DFT results

| Compound | Space group | Functional | Colour CIELAB (L*) | Colour CIELAB (a*) | Colour CIELAB (b*) | Colour CIELAB (C*) |
|---|---|---|---|---|---|---|
| IrRh6Fe | Fm-3m | r²SCAN | 91 | 0.00 | 1 | 1 |
| Zn15Pd | P-6m2 | r²SCAN | 88 | 0.00 | -3 | 3 |
| InZnPdSc | F-43m | r²SCAN | 75 | 5 | 14 | 15 |
| ZnIr4Ca2Si3 | P-4m2 | r²SCAN | 79 | 0.00 | 1 | 1 |
| AlInMg2 | R-3m | r²SCAN | 93 | -2 | -1 | 3 |
| OsLaGeSi | P21/m | r²SCAN | 72 | -1 | 0.00 | 1 |
| La2Mo2C3 | C2/m | r²SCAN | 73 | 4 | 6 | 7 |
| HfIr2 | I41/amd | r²SCAN | 78 | 1 | 0.00 | 2 |
| Au3Y2La2 | I213 | r²SCAN | 85 | -2 | 10 | 10 |
| NbIr5Al4 | P4/mmm | r²SCAN | 74 | 5 | 4 | 6 |
| Pd12AgBi3 | P4/mmm | r²SCAN | 86 | -1 | 2 | 2 |
| Co2NiS4 | Fd-3m | r²SCAN | 78 | -5 | 6 | 8 |
| Au2CuPd | Fm-3m | r²SCAN | 82 | 1 | 7 | 8 |
| Ga5NiY3 | P-62m | r²SCAN | 77 | 5 | -1 | 5 |
| SnRh2Sb | P21/m | r²SCAN | 78 | 1 | 6 | 6 |
| Ag6BaSe4 | P-6m2 | r²SCAN | 64 | -1 | -1 | 2 |